DFT results

* I-42d ZnGeAs2(101) on I-42d CdSnP2(101), fit 3: r2SCAN+rVV10 (remark: not checked against measurements) ΔE<sub>v</sub> (ZnGeAs<sub>2</sub> relative to CdSnP<sub>2</sub>) 0.40 eV, ΔE<sub>c</sub> (ZnGeAs<sub>2</sub> relative to CdSnP<sub>2</sub>) 0.16 eV
* ZnSnP<sub>2</sub>(110) [I-42d]/InGaP<sub>2</sub>(112) [P-4m2] [zincblende (110)] heterojunction, fit 3: r2SCAN+rVV10 (remark: not checked against measurements) ΔE<sub>v</sub> (ZnSnP<sub>2</sub> relative to InGaP<sub>2</sub>) 0.06 eV, ΔE<sub>c</sub> (ZnSnP<sub>2</sub> relative to InGaP<sub>2</sub>) -0.03 eV
* PbTiO<sub>3</sub>(100) [P4mm]/YSF(10-10) [P6<sub>3</sub>/mmc] heterojunction: r2SCAN+rVV10 with HSE06 band edges ΔE<sub>v</sub> (PbTiO<sub>3</sub> relative to YSF) 0.87 eV, ΔE<sub>c</sub> (PbTiO<sub>3</sub> relative to YSF) 0.19 eV
* CdSe(110) [F-43m]/BaCl<sub>2</sub>(100) [Pnma] heterojunction: r2SCAN+rVV10 with HSE06 band edges ΔE<sub>v</sub> (CdSe relative to BaCl<sub>2</sub>) 2.56 eV, ΔE<sub>c</sub> (CdSe relative to BaCl<sub>2</sub>) -2.30 eV
* BN(100) [F-43m]/TlBiS<sub>2</sub>(01-12) [R-3m] heterojunction: r2SCAN+rVV10 with HSE06 band edges ΔE<sub>v</sub> (BN relative to TlBiS<sub>2</sub>) -3.60 eV
* BaPdS<sub>2</sub>(110) [Cmcm]/ZrO<sub>2</sub>(101) [P4<sub>2</sub>/nmc] heterojunction: r2SCAN+rVV10 with HSE06 band edges ΔE<sub>v</sub> (BaPdS<sub>2</sub> relative to ZrO<sub>2</sub>) 3.04 eV, ΔE<sub>c</sub> (BaPdS<sub>2</sub> relative to ZrO<sub>2</sub>) -1.45 eV
* P-1 HfZrO4(001) [baddeleyite (001)] on R-3c CaCO3(10-14): r2SCAN+rVV10 with HSE06 band edges ΔE<sub>v</sub> (HfZrO<sub>4</sub> relative to CaCO<sub>3</sub>) -0.24 eV, ΔE<sub>c</sub> (HfZrO<sub>4</sub> relative to CaCO<sub>3</sub>) -2.00 eV
* F-43m GaP(110) on F-43m TaRuSb(110): r2SCAN+rVV10 with HSE06 band edges ΔE<sub>v</sub> (GaP relative to TaRuSb) -0.24 eV, ΔE<sub>c</sub> (GaP relative to TaRuSb) 0.72 eV
* ZrOS(110) [P2<sub>1</sub>3]/Sr<sub>2</sub>Ta<sub>2</sub>O<sub>7</sub>(010) [Cmcm] heterojunction: r2SCAN+rVV10 with HSE06 band edges ΔE<sub>v</sub> (ZrOS relative to Sr<sub>2</sub>Ta<sub>2</sub>O<sub>7</sub>) 1.93 eV, ΔE<sub>c</sub> (ZrOS relative to Sr<sub>2</sub>Ta<sub>2</sub>O<sub>7</sub>) 1.06 eV
* Ag<sub>2</sub>GeS<sub>3</sub>(100) [Cmc2<sub>1</sub>]/ZrO<sub>2</sub>(11-1) [P2<sub>1</sub>/c] heterojunction: r2SCAN+rVV10 with HSE06 band edges ΔE<sub>v</sub> (Ag<sub>2</sub>GeS<sub>3</sub> relative to ZrO<sub>2</sub>) 1.96 eV, ΔE<sub>c</sub> (Ag<sub>2</sub>GeS<sub>3</sub> relative to ZrO<sub>2</sub>) -1.62 eV
* I-42d ZnGeP2(110) on I-42d ZnGeAs2(110): r2SCAN+rVV10 with dielectric-dependent hybrid r2SCAN band edges (remark: not checked against measurements) ΔE<sub>v</sub> (ZnGeP<sub>2</sub> relative to ZnGeAs<sub>2</sub>) -0.48 eV, ΔE<sub>c</sub> (ZnGeP<sub>2</sub> relative to ZnGeAs<sub>2</sub>) 0.42 eV
* Ta<sub>3</sub>N<sub>5</sub>(110) [Cmcm]/AgCoO<sub>2</sub>(0001) [P6<sub>3</sub>/mmc] heterojunction: r2SCAN+rVV10 with HSE06 band edges ΔE<sub>v</sub> (Ta<sub>3</sub>N<sub>5</sub> relative to AgCoO<sub>2</sub>) -0.85 eV, ΔE<sub>c</sub> (Ta<sub>3</sub>N<sub>5</sub> relative to AgCoO<sub>2</sub>) -1.41 eV